{"formula": "ZrSn2S6", "sg": "R-3, No. 148", "xc": "rVV10", "bulk modulus K [GPa]": 35}
{"formula": "ScZnIn", "sg": "F-43m, No. 216", "xc": "HSE06", "bulk modulus K [GPa]": 71}